Computed values

MgZnO2 [R-3m], R-3m order with 50% unlike pairs; rigid-ion Morse (force field); relative energy vs. the R-3m ordering with 25% heteroatomic pairs -0.236 meV atom⁻¹
ZnCaO2 [R3m], ordering with R3m symmetry, 38% of pairs unlike; r²SCAN+D3(BJ)-ATM; relative energy vs. the R-3m ordering with 25% heteroatomic pairs -5.282 meV atom⁻¹
ordered Sc0.5Al0.5N [R-3m], ordering with R-3m symmetry, 12% of pairs unlike; PET-OMat-S (machine-learned potential); relative energy vs. the R-3m ordering with 25% heteroatomic pairs -0.332 meV atom⁻¹